Computed values

## NbPt6Ni2 [C2/m], (100) surface, 11.0 Å film
r2SCAN results
surface energy γ: 1.89 J m-2

## La$_{4}$Ni$_{3}$Sb$_{8}$ [P$\bar{4}$m2]
HSE06 results
N(E) within ~0.4 eV of E$_{F}$: 0.396 states/eV per atom